First-principles data

| crystal | space group | theory | result |
|---|---|---|---|
| barium manganate (BaMnO4) | No. 19 | r²SCAN + spin-orbit coupling | μ₀M_spin 0.13 T |
| diamond-cubic Ge | Fd-3m | GW (G0W0@r²SCAN) | computed direct band gap 0.77 eV; quasi-particle pole strength at the valence band top 0.76; spectral weight of the quasiparticle peak at the CBM 0.76; bandgap calculated with spin–orbit coupling (SOC) 0.68 eV; computed Eg^dir (with SOC) 0.68 eV |